Simulation summary

Formula  Symmetry  Theory  Remark  Magnetic moment [Bohr magnetons per atom]  expt.
Fe₈TaTi₇  Pm3̄m, no. 221  r2SCAN  the magnetic order is undecided  0.07  -
CsFeO₂  Cc, no. 9  HSE06  -  0.00  -
CsFeMoO₅  P2₁, no. 4  r2SCAN  -  0.00  -
CrTe  P4/nmm, no. 129  r2SCAN+rVV10  -  0.00  CrTe (P63/mmc): saturation moment per atom = 1.25 μB
O₁₂Sr₃V₄  Im3̄m, no. 229  r2SCAN  -  0.00  -
CuO  P2₁/c, no. 14  r2SCAN+U  -  0.00  -
CuNi₂O₃  Ama2, no. 40  HSE06  -  0.00  -
BeNa₂S₂  Ibam, no. 72  HSE06  -  0.00  -
double perovskite CoMnNd₂O₆  -  r2SCAN+U  4f moments left out  0.60  -
Ru₂SiV  Fm3̄m, no. 225  r2SCAN  the magnetic order is undecided  0.00  -
O₇P₂Si  P2₁, no. 4  r2SCAN  -  0.00  -
Sr6Y2Al4O15  C2  r2SCAN  -  0.00  -
AgInZr  F4̄3m, no. 216  r2SCAN  -  0.00  -
O₇ScVW  Cm, no. 8  r2SCAN+rVV10  -  0.00  -
NOSbTh₂  I4̄m2, no. 119  r2SCAN+rVV10  -  0.00  -
NSc₄  P4/mmm, no. 123  r2SCAN  -  0.48  -